[DFT-r2SCAN] Mg5MnS6 (C2/m, monoclinic): dE_g/dP = -36.3 meV/GPa, calculated dE_g/d ln V = 2.93 eV, fractional change in magnetic moment per fractional change in volume = 0.03, bulk modulus (K) = 80.7 GPa
[DFT-r2SCAN] CaSeO3 (P21): dE_g/dP = 47.8 meV/GPa, calculated dE_g/d ln V = -0.80 eV, bulk modulus (K) = 16.8 GPa
[r²SCAN+rVV10] BaAg2SiTe2Se2 (C2): dE_g/dP = -96.0 meV/GPa, calculated dE_g/d ln V = 2.84 eV, calculated logarithmic volume derivative of the minimum direct bandgap = 2.84 eV, bulk modulus (K) = 29.5 GPa
[DFT-r2SCAN] NaMgRhF6 (P-31c, trigonal): dE_g/dP = 14.7 meV/GPa, calculated dE_g/d ln V = -0.61 eV, calculated logarithmic volume derivative of the minimum direct bandgap = -0.60 eV, bulk modulus (K) = 41.3 GPa
[r²SCAN+rVV10] BaLaGaSe4 (P21/m, monoclinic): dE_g/dP = -80.6 meV/GPa, calculated dE_g/d ln V = 3.18 eV, calculated logarithmic volume derivative of the minimum direct bandgap = 3.37 eV, bulk modulus (K) = 39.5 GPa
[r²SCAN+rVV10] C10H6BrN3S (P-1, triclinic): dE_g/dP = -79.1 meV/GPa, calculated dE_g/d ln V = 0.86 eV, calculated logarithmic volume derivative of the minimum direct bandgap = 0.85 eV, bulk modulus (K) = 10.9 GPa
[DFT-r2SCAN] brownmillerite Sr2ScGaO5: dE_g/dP = 21.1 meV/GPa, calculated dE_g/d ln V = -2.58 eV, calculated logarithmic volume derivative of the minimum direct bandgap = -2.59 eV, bulk modulus (K) = 122 GPa
[r²SCAN+rVV10] C11H15ClN4 (P21, monoclinic): dE_g/dP = 52.1 meV/GPa, calculated dE_g/d ln V = -0.67 eV, calculated logarithmic volume derivative of the minimum direct bandgap = -0.69 eV, bulk modulus (K) = 12.9 GPa
[r²SCAN+U] CoPtF6 (P-31c, trigonal): dE_g/dP = 7.8 meV/GPa, calculated dE_g/d ln V = -0.47 eV, calculated logarithmic volume derivative of the minimum direct bandgap = 0.06 eV, fractional change in magnetic moment per fractional change in volume = -0.03, bulk modulus (K) = 59.8 GPa
[r²SCAN+rVV10] C6H12Cl2MnN4O2 (P21/c, monoclinic): dE_g/dP = -106 meV/GPa, calculated dE_g/d ln V = 1.63 eV, calculated logarithmic volume derivative of the minimum direct bandgap = 1.67 eV, fractional change in magnetic moment per fractional change in volume = 0.01, bulk modulus (K) = 15.4 GPa
[r²SCAN+rVV10] CsZrPS5 (P-1): dE_g/dP = -156 meV/GPa, calculated dE_g/d ln V = 1.55 eV, calculated logarithmic volume derivative of the minimum direct bandgap = 1.58 eV, bulk modulus (K) = 9.9 GPa
[DFT-r2SCAN] Sr2Fe3O3Se2 (Pbam): dE_g/dP = -26.2 meV/GPa, calculated dE_g/d ln V = 2.05 eV, calculated logarithmic volume derivative of the minimum direct bandgap = 1.98 eV, fractional change in magnetic moment per fractional change in volume = 0.10, bulk modulus (K) = 78.3 GPa
[r²SCAN+rVV10] InGa2Te3 (C2/m): dE_g/dP = -116 meV/GPa, calculated dE_g/d ln V = 2.20 eV, calculated logarithmic volume derivative of the minimum direct bandgap = 2.04 eV, bulk modulus (K) = 19.0 GPa
[DFT-r2SCAN] Rb3TlF6 (I4/mmm, tetragonal): dE_g/dP = -88.3 meV/GPa, calculated dE_g/d ln V = 1.99 eV, calculated logarithmic volume derivative of the minimum direct bandgap = -1.07 eV, bulk modulus (K) = 22.5 GPa
[DFT-r2SCAN] LN-type ZnSnO3: dE_g/dP = 35.6 meV/GPa, calculated dE_g/d ln V = -6.88 eV, calculated logarithmic volume derivative of the minimum direct bandgap = -6.88 eV, bulk modulus (K) = 193 GPa
[DFT-r2SCAN] Ca3Al2P4 (C2/c, monoclinic): dE_g/dP = -39.0 meV/GPa, calculated dE_g/d ln V = 2.39 eV, calculated logarithmic volume derivative of the minimum direct bandgap = 2.39 eV, bulk modulus (K) = 61.3 GPa
[DFT-r2SCAN] Na2Dy2B2TeO10 (P21/c, monoclinic) (remark: 4f levels left out): dE_g/dP = 36.8 meV/GPa, calculated dE_g/d ln V = -3.97 eV, calculated logarithmic volume derivative of the minimum direct bandgap = -3.31 eV, bulk modulus (K) = 108 GPa
[r²SCAN+rVV10] CdSb (Pbca, orthorhombic): dE_g/dP = 6.1 meV/GPa, calculated dE_g/d ln V = -0.30 eV, calculated logarithmic volume derivative of the minimum direct bandgap = -1.73 eV, bulk modulus (K) = 49.4 GPa
[r²SCAN+rVV10] Sn2P2Se6 (P21/c, monoclinic): dE_g/dP = -138 meV/GPa, calculated dE_g/d ln V = 3.41 eV, calculated logarithmic volume derivative of the minimum direct bandgap = 3.38 eV, bulk modulus (K) = 24.7 GPa
[DFT-r2SCAN] Ba3LuB9O18 (P63/m, hexagonal): dE_g/dP = 97.4 meV/GPa, calculated dE_g/d ln V = -4.94 eV, calculated logarithmic volume derivative of the minimum direct bandgap = -5.11 eV, bulk modulus (K) = 50.7 GPa
[DFT-r2SCAN] Sc2S3 (Fddd): dE_g/dP = -54.6 meV/GPa, calculated dE_g/d ln V = 3.36 eV, calculated logarithmic volume derivative of the minimum direct bandgap = 3.57 eV, bulk modulus (K) = 61.4 GPa
[r²SCAN+U] CaMn2SnO6 (R3, rhombohedral): dE_g/dP = -27.7 meV/GPa, calculated dE_g/d ln V = 3.94 eV, calculated logarithmic volume derivative of the minimum direct bandgap = 4.54 eV, fractional change in magnetic moment per fractional change in volume = 0.14, bulk modulus (K) = 142 GPa
[DFT-r2SCAN] ZrTiSnO6 (P42nm, tetragonal): dE_g/dP = 14.4 meV/GPa, calculated dE_g/d ln V = -3.06 eV, calculated logarithmic volume derivative of the minimum direct bandgap = -3.06 eV, bulk modulus (K) = 213 GPa
[r²SCAN+rVV10] Er2MgSe4 spinel (remark: 4f levels left out): dE_g/dP = -26.3 meV/GPa, calculated dE_g/d ln V = 1.59 eV, calculated logarithmic volume derivative of the minimum direct bandgap = 1.59 eV, bulk modulus (K) = 60.6 GPa